| crystal | case | functional | remark | result |
|---|---|---|---|---|
| gaseous Co(CO)(NO)(PF3) | name: carbonyl(nitrosyl)(trifluorophosphine)cobalt | ωB97M-V without VV10//ωB97X-D3(BJ) | not checked against measurements; spin-contaminated | mean static electronic polarisability 13.0 Å³ |
| reaction Ru(tmm)(CO)* → Ru(CO)* + tmm* on Al-terminated RuAl(100) | tmm: trimethylenemethane | optB88-vdW//rev-vdW-DF2 | the same calculation in rev-vdW-DF2 missed its lab check; DFT didn't follow the whole path; an earlier saddle may be higher | activation energy from the adsorbed reactant 0.77 eV |